Calculations on Ruddlesden-Popper HfO4Sr2 (+1% uniaxial strain along [100]) with PET-OMAD-S (machine-learned potential) yield a volume of 15.0 Å3/atom.
With DFT (PBEsol), we obtain for Ag6InSn (No. 123) a volume of 18.0 Å3/atom.
With DFT (r2SCAN), we obtain for CdO6Sn2Zn (No. 146) a volume of 12.1 Å3/atom.
With DFT (PBE), we obtain for Mo2P4TaW (No. 25) (+0.8% biaxial strain in the (001) plane) a volume of 15.1 Å3/atom.